{"compound": "S2O3Cl3", "space_group": "P-1", "system": "no spin", "method": "r²SCAN+D4", "calculated energy gap [eV]": 2.23}
{"compound": "Cu2O4S", "space_group": "Fddd", "method": "r²SCAN+D4", "average volume per atom [A^3/atom]": 12.2}
{"compound": "As3O8Tl", "space_group": "P-3", "method": "r²SCANh", "calculated minimum direct energy gap [eV]": 4.61, "bandgap calculated with spin–orbit coupling (SOC) [eV]": 3.62, "density [g/cc]": 5.28, "energy above the convex hull of competing phases [meV per atom]": 7}
{"compound": "Mg3Mn2Na5Se10", "space_group": "C2/m", "method": "r²SCAN", "magnetization M [μB/atom]": 0.28}